Computed values

CdMgPt3Si in #160 by SevenNet-0 (machine-learned potential) => formation energy referenced to the R-3m phases of Mg2Pt3Si and Cd2Pt3Si -12.95 meV atom⁻¹